Calculated properties

## low-cristobalite SiO₂(101) (single-silanol coverage: 4.9 nm⁻²), band of the Si-O stretch of OH bonded to Si (one mode per cell) at the reacting site after the step O-Hf(C5H5)(NMe2)(OH)* + H2O → O-Hf(C5H5)(OH)2* + HNMe2 (earlier: HfCp(NMe2)3 binds at O-H and loses NMe2 as HNMe2, then H2O replaces the grafted group's NMe2 with OH, releasing HNMe2), cell covering 1.6 square nanometres
DFT (PBEsol) results
remark: such values missed their lab check in r2SCAN+rVV10; the product may have lower forms
wave number (harmonic): 936 cm⁻¹

## hexagonal Ti₂AlC (space group P6₃/mmc), nickel incorporated on the aluminum sublattice
r2SCAN meta-GGA results
remark: not checked against measurements
solution energy of Ni relative to bulk Ni and bulk Al: 1.62 eV

## hexagonal La2O3 (space group P-3m1), Sn on La's site, net spin 0 μB at charge +1 and 1 μB at charge 0, in a metastable form at charge +1
DD-r2SCAN results
remark: one charge is never the lowest (negative U)
(+1/0) charge transition level above the VBM: 3.29 eV
(+1/0) charge transition level below the CBM: 2.74 eV

## 4H-SiC, vanadium incorporated on the silicon sublattice complexed with boron incorporated on the silicon sublattice, lowest-energy structure taken separately for each charge
HSE06 hybrid DFT results
remark: the pair may not be bound; not checked against measurements
thermodynamic transition level ε(-1/-2) relative to the valence band maximum at a hydrostatic volumetric strain of -1.5%: 2.538 eV
thermodynamic transition level ε(-1/-2) relative to the valence band maximum at a hydrostatic volumetric strain of +1.5%: 2.416 eV
defect level E(-1/-2) − Ev, (001) biaxial strain of -2%: 2.557 eV
defect level E(-1/-2) − Ev, (001) biaxial strain of +2%: 2.230 eV
(-1/-2) charge transition level above the VBM at -1% strain under uniaxial stress along [100], most favorable defect orientation: 2.453 eV
(-1/-2) charge transition level above the VBM at +1% strain under uniaxial stress along [100], most favorable defect orientation: 2.419 eV

## monoclinic ZrO2 (space group P21/c), Mg on Zr's site next to interstitial H, charge 0, spin 1/2, about C1 symmetry, nucleus: O with 3 Zr at 2.08 to 2.17 Å and 1 O at 2.35 Å, 2.35 Å from the atom with the most spin
HSE06 hybrid DFT results
remark: this charge is never the stable one
¹⁷O HFC principal value Aii (lowest in magnitude): -3.18 MHz
intermediate-magnitude principal value of the ¹⁷O hyperfine tensor: -3.98 MHz
¹⁷O principal hyperfine coupling constant (largest in magnitude): -114 MHz
core-polarization contribution to the ¹⁷O isotropic hyperfine coupling constant: 31.4 MHz

## h-BN (space group P63/mmc), vacancy of B, net spin 1 μB at charge -2 and 0 μB at charge -3, in a metastable form at charge -3
DD-r2SCAN results
remark: an unsure charge correction
(−2/−3) charge transition level above the VBM: 5.60 eV
(−2/−3) charge transition level below the CBM: 1.14 eV

## amorphous Ga₂O₃ (a-Ga₂O₃), O atom (bonded to 3 Ga; 2.32 Å from the defect) at interstitial H (charge -1; as H on metal; nearest metals Ga at 1.5 Å, Ga at 2.6 Å, Ga at 3.4 Å, Ga at 3.4 Å and Ga at 3.5 Å)
LAK on r2SCAN geometries results
remark: such values missed their lab check; a learned potential made the glass; usually not the lowest form at this charge
¹⁷O C_Q: 6.40 MHz

## the aqueous cleavage of the Sc-O bond of ScCl2(H2O)-OSc(OH)2(H2O) (a cluster model of Sc2O3) by HF2⁻, 3 further explicit waters, etchant at 1 mol/L, a path on which the metal first binds the new group
LC-ωPBE-D3(BJ)/SMD//B3LYP-D4 results
remark: this method missed its lab check; the metal has fewer neighbors than in many solids, so may react far more easily than its film; the metal may hold too few waters; ωB97M-V's barriers on metals are below measured ones; forms with a further bridge, which can be much lower, were left out
free energy of activation ΔG_act (25 °C, max. rise from reactants or any prior minimum): 50.4 kJ mol⁻¹
decadic logarithm of the Eyring–Polanyi rate per bond in s⁻¹ at 25 °C with etchant at 1 mol dm⁻³: 4.0

## AlSb (space group F-43m), interstitial Zn at the Sb core of the 30° Shockley partial, Burgers vector 1/6⟨112⟩, line along ⟨110⟩, glide plane (111), core structure: glide set, with its core atoms paired along the line, one defect per 17.5 Å of line
r2SCAN meta-GGA results
remark: this method missed its lab check in Si
defect–dislocation interaction energy at defect charge q = 0, with attraction counted as positive: 1.41 eV

## Zr(CH3)2Cp2 adsorbed on Si-terminated ZrSi2(021) (axes c < a < b)
rev-vdW-DF2 results
remark: this method missed its lab check
Ead (negative = bound): -1.24 eV
formation energy, ΔE_form, using solid Zr, CH₄ gas and H₂ gas as references: 9.65 eV

## amorphous Ga-Zn-O with Ga:Zn = 1:1, O atom (bonded to 3 Ga; 2.56 Å from the defect) at interstitial H (charge +1; as a hydroxyl; nearest metals Ga at 2.3 Å, Ga at 2.3 Å, Zn at 2.4 Å, Ga at 2.7 Å and Zn at 3.0 Å)
r2SCAN meta-GGA results
remark: not checked against measurements; a learned potential made the glass; includes a lasting rearrangement of the glass; without the cell's charged background, about 0.2 eV higher per unit of positive charge; with the core hole its sign may differ
O 1s binding energy shift in the initial-state approximation, relative to the O mean in the pristine film: 0.21 eV
change in the atom's initial-state O 1s binding energy on introducing the defect: 0.16 eV

## GaN, fluorine interstitial defect complexed with calcium incorporated on the gallium sublattice, charge -1, C1 symmetry, local vibrational mode: the 6th highest of 9, in a phonon gap
r2SCAN meta-GGA results
remark: its lab check passed, but had no case like this
wave number within the harmonic approximation: 458 cm⁻¹
harmonic frequency ω with nitrogen-15 substituted for one nitrogen-14 atom at a distance of 2.27 Å from the defect's fluorine: 449 cm⁻¹

## gas-phase ion-pair formation e⁻ + PMe2(SiMe3) → PMe(SiMe3)⁺ (rearranged) + CH3⁻ + e⁻
CCSD(T)//ωB97X-D3(BJ) results
remark: not checked against measurements
thermodynamic threshold energy at 0 K: 10.05 eV

## H/Si(100)-(2×1) with one H at each end of every dimer, reaction Si-H* + Y(MeCp)3 → Si-Y(MeCp)2* + MeCpH (ligand exchange on a hydrogen-ended surface), calculated in a cell of 1.18 square nanometers
r2SCAN+rVV10 results
d(Y–Si) of the new bond in the product: 3.02 Å

## tetragonal Ti₂N (space group P4₂/mnm), vacancy-assisted zirconium migration, occupying the Ti lattice site, associated with a missing Ti atom
optB86b-vdW on r2SCAN geometries results
remark: not checked against measurements; activation energies built on it missed their lab check
diffusion barrier along [001]: 2.30 eV
upper bound on the migration barrier for three-dimensional diffusion: 2.33 eV
energy of the highest solute–vacancy exchange transition state above the lowest-energy solute–vacancy pair: 1.95 eV

## trigonal Cu₂Al₃ (space group P-3m1), substrate-free layer, 0.43 nm thick, parallel to the (10-10) plane, thickness 4 atomic layers, two Al-terminated surfaces, T = 300 K, I ∥ [0001]
r2SCAN meta-GGA results
remark: not checked against measurements
width-normalised Sharvin conductance GSh/W: 4.27 G₀/nm
ballistic conductance per unit cross-sectional area: 0.777 ×10¹⁵ S/m²
ballistic conductance per unit area normalised by its bulk value: 1.46
relative conductivity σ/σ_bulk (constant-τ approximation, same τ for both): 1.45

## amorphous In-Ga-Zn oxide (In:Ga:Zn = 2:3:1), O atom (bonded to 1 In and 2 Ga; 3.88 Å from the defect) at an O vacancy with one H 2.6 Å away (charge -1; as H on metal; the missing O was bonded to 3 In; the metals nearest to the vacant site are In at 1.5 Å, In at 2.0 Å, In at 2.3 Å, Ga at 3.1 Å and Zn at 3.2 Å)
HSE06 on r2SCAN geometries results
remark: such values missed their lab check; a learned potential made the glass; metals trap two of the electrons, and in HSE06 such forms are almost never as stable as charge +1
¹⁷O C_Q: -5.74 MHz

## boundary diffusion of Hf in fcc Cu along the Σ11 (113)[1-10] symmetric tilt boundary
RPBE results
remark: the same calculation in r2SCAN missed its lab check
substitutional hafnium energy relative to the most stable hafnium state there: 0.00 eV
energy difference between the substitutional Hf–vacancy pair on Cu sites and the most stable state of Hf there: 0.23 eV

## nitrogen vacancy near the Si₃N₄/Si(111) interface, a-Si₃N₄ side, 1.2 Å from interface 1, site with 3 Si nearest neighbors
HSE06 hybrid DFT results
remark: one site in one model; the defect moves or rebonds away from this site; this method missed its lab check; includes rebonding
ΔQ (+1/-1): 11.2 amu^½ Å

## V_In near the Al₂O₃/In-terminated InP(001) interface, 1.2 Å into the InP from interface 1, the upper cation-terminated (001) face of InP against Al₂O₃, site bonded to 2 O + 2 P
HISS results
remark: one site in one model; includes a wider rearrangement of the stack; not converged with the cell's size; the same calculation in HSE06 missed its lab check
+1/-1 trap level above the InP valence band edge: 1.36 eV

## Fe_4 cluster on a 1T-PtSe₂ monolayer, lowest-energy 3D or upright configuration
r2SCAN+rVV10 results
minimum Fe-Fe interatomic distance in the cluster: 2.29 Å
minimum distance to surface Se atoms: 2.35 Å
Bader net charge on the supported cluster (positive = electron-deficient): 1.57 e
net spin magnetization of the cluster by Hirshfeld partitioning: 11.9 Bohr magnetons
cluster–support adhesion energy, E_adh (gas-phase cluster fixed in the adsorbed geometry as reference, positive for binding): 3.87 eV

## AlN (space group P6₃mc), ordered Y-for-Al substitution (1 per 4 Al sites), wurtzite-type, uncharged Al₃YN₄ cell with P3m1 symmetry, Y ordered into full (0001) monolayers, shear plane (10-10), shear direction [-12-10], stress-free in all other components
DFT (PBEsol) results
remark: not checked against measurements; the cell distorts with no load, and only one orientation of that was followed; a plane has slipped, so the cell is no longer wurtzite; earlier instabilities weren't tested
ideal shear strength (first maximum of the true stress): 12.9 GPa
critical engineering shear strain at the stress peak: 21 %
Δτ_ideal/τ_ideal(pure host): -22.9 %

## the aqueous cleavage of the W-O bond of WO2(OH)-OWO2OH (a cluster model of WO3) by H2SO4, 3 further explicit waters, etchant at 1 mol/L, its parts already together, a path on which the metal first binds the new group
ωB97M-V/C-PCM//B3LYP-D4 results
remark: this method missed its lab check; the metal has fewer neighbors than in many solids, so may react far more easily than its film; the metal may hold too few waters; ωB97M-V's barriers on metals are below measured ones; forms with a further bridge, which can be much lower, were left out
free energy of activation ΔG_act (25 °C, max. rise from reactants or any prior minimum): 37.3 kJ mol⁻¹
log10 of the reaction rate per bond in 1/s from the Eyring equation at 25 °C with the preassociated etchant complex at 1 M: 6.3

## bare TiC(100), etch step SF6(g) → 2 F (each on 1 Ti) + SF4 (on 1 Ti), where the SF4 is held only through its F, with no bond from its S to the surface (SF6 breaking its S-F bond), 1.21 nm² cell
rev-vdW-DF2//r2SCAN+rVV10 results
remark: not checked against measurements; a lower path may exist
activation energy Ea, referenced to the adsorbed state: 0.06 eV
ETS relative to the separated reactants: -0.16 eV
Eb,rev: 2.87 eV
overall activation energy, taken as the largest climb from any state to a later one: 0.06 eV